Simulation summary

At the r2SCAN level, BaCa3Ir [#194] shows a formation energy from the elements of -0.2 eV atom⁻¹.
At the r2SCAN level, LaCoAl3 [Pnma] shows a formation energy from the elements of -0.5 eV atom⁻¹.